{"formula": "AuCo2CuPt4", "sg": "P4mm", "case": "+1.5% biaxial strain parallel to (110)", "xc": "hybrid DFT (HSE06)", "D(E) averaged from about 0.2 eV below to about 0.2 eV above E_F [states/eV per atom]": 0.363, "spin polarization near the Fermi level [%]": -28.36, "maximum spin magnetic moment on a single atom [μB]": 2.431}
{"formula": "Mn2CoPt2Ni", "sg": "P4mm", "xc": "r2SCAN+rVV10", "remark": "not the ground state", "D(E) averaged from about 0.2 eV below to about 0.2 eV above E_F [states/eV per atom]": 0.645, "spin polarization near the Fermi level [%]": -54.23, "maximum spin magnetic moment on a single atom [μB]": 4.114}
{"formula": "Ir2MnNiTa2Zn2", "sg": "P-4m2", "xc": "DFT-PBEsol", "D(E) averaged from about 0.2 eV below to about 0.2 eV above E_F [states/eV per atom]": 0.421}
{"formula": "AlAsGa3Sb3", "sg": "P3m1", "xc": "DFT-PBEsol", "D(E) averaged from about 0.2 eV below to about 0.2 eV above E_F [states/eV per atom]": 0.035}